Calculated properties

[DFT (PBE)] GaAlNAs (#156): formation energy per atom = -0.21 eV per atom
[DFT (PBEsol)] GeWO5 (I4mm) (remark: doubtful: it includes the strain energy of another functional's geometry): formation energy per atom = -1.75 eV per atom